DFT results

Calculations on the (100) surface plane of tetragonal N1 O1 Ti4 in No. 109 with r²SCAN yield a surface formation energy of 2.34 J m-2.

With r2SCAN+rVV10, we obtain for the (10-11) surface plane of rhombohedral Ca1 Pb1 Te2 in No. 166 a surface formation energy of 0.53 J m-2.

With r²SCAN, we obtain for the (010) surface plane of orthorhombic B1 Pt1 Re5 in No. 63 a surface formation energy of 2.87 J m-2.

With r²SCAN, we obtain for the (01-15) surface plane of rhombohedral Ag12 Au7 Ir1 Zn8 in No. 160 a surface formation energy of 0.90 J m-2.